Computed values

gallium orthotantalate (GaTaO$_{4}$) (C2, monoclinic); DFT (PBE) (remark: doubtful: it includes the strain energy of another functional's geometry); energy relative to the P3121 order -6.799 meV/atom